First-principles data

Formula & Space group & Case & Functional & Remark & Result \\
\hline
Ge1 Mg2 O4 & Cmc2₁ & - & WC & doubtful: it includes the strain energy of another functional's geometry & enthalpy of formation -2.32 eV/atom \\
intermetallic Zr₆AuSn₂ & P31m & neutral zirconium vacancy (V_Zr) (13-fold site), 27-atom simulation cell & HSE06 & - & density of states N(E) averaged over approximately E_F ± 0.4 eV 0.765 states/eV per atom \\